With r2SCAN, we obtain for Tb3OsO7 [Cmcm] a minimum osmium–oxygen bond distance d_min of 1.93 Å and a minimum terbium–oxygen bond distance d_min of 2.22 Å.
With r²SCAN+U, we obtain for Sc2V2O7 [Fd-3m] a minimum vanadium–oxygen bond distance d_min of 1.91 Å and a minimum scandium–oxygen bond distance d_min of 2.10 Å.
With r2SCAN, we obtain for CsNdTa2O7 [P4/mmm] a minimum tantalum–oxygen bond distance d_min of 1.79 Å, a minimum neodymium–oxygen bond distance d_min of 2.65 Å and a minimum cesium–oxygen bond distance d_min of 3.21 Å.
Calculations on ScNi3Ga2 [P6_3/mmc] with r2SCAN yield a minimum nickel–gallium bond distance d_min of 2.39 Å and a minimum scandium–nickel bond distance d_min of 2.71 Å.
Calculations on Ba2YFeO5 [P2_1/c] with r²SCAN+U yield a minimum iron–oxygen bond distance d_min of 1.88 Å, a minimum yttrium–oxygen bond distance d_min of 2.18 Å and a minimum barium–oxygen bond distance d_min of 2.63 Å.
Calculations on Y6SeO12 [R-3] with r2SCAN yield a minimum selenium–oxygen bond distance d_min of 1.84 Å and a minimum yttrium–oxygen bond distance d_min of 2.17 Å.
Calculations on Sr2LaFe3O9 [P-3m1] with r²SCAN+U yield a minimum iron–oxygen bond distance d_min of 1.90 Å, a minimum lanthanum–oxygen bond distance d_min of 2.69 Å and a minimum strontium–oxygen bond distance d_min of 2.74 Å.
Calculations on C8H8CaO8 [P-1] with r²SCAN+rVV10 yield a minimum hydrogen–oxygen bond distance d_min of 0.97 Å, a minimum hydrogen–carbon bond distance d_min of 1.08 Å, a minimum carbon–oxygen bond distance d_min of 1.25 Å, a closest C–C contact distance of 1.39 Å and a minimum calcium–oxygen bond distance d_min of 2.34 Å.
Calculations on V2CAs [P63/mmc] with r2SCAN yield a minimum vanadium–carbon bond distance d_min of 2.07 Å and a minimum vanadium–arsenic bond distance d_min of 2.53 Å.
With r2SCAN, we obtain for Ag7Zr6F31 [R-3] a minimum zirconium–fluorine bond distance d_min of 2.06 Å, a minimum silver–fluorine bond distance d_min of 2.44 Å and a closest F–F contact distance of 2.63 Å.
With r²SCAN+rVV10, we obtain for CdZnTeSe [I212121] a minimum zinc–selenium bond distance d_min of 2.47 Å, a minimum zinc–tellurium bond distance d_min of 2.62 Å and a minimum cadmium–selenium bond distance d_min of 2.68 Å.
Calculations on Y6C2N [C2/m] with r²SCAN+rVV10 yield a minimum yttrium–carbon bond distance d_min of 2.43 Å and a minimum yttrium–nitrogen bond distance d_min of 2.43 Å.